Computed values

HISS run on C replacing O, plus added H, near the interface of an amorphous HfO₂ layer on amorphous InGaZn₄O₇, 3.7 Å into the a-InGaZn₄O₇ from interface 1 (remark: one site in one model; one charge is only metastable; the glass itself may hold the carrier; the passivant doesn't stay bonded at the defect; includes a wider rearrangement of the stack; an unsure charge correction; the same calculation in HSE06 missed its lab check) finished: defect level (+7/+5) above EV of a-InGaZn₄O₇ = -0.15 eV, defect level (+5/+3) above EV of a-InGaZn₄O₇ = 3.93 eV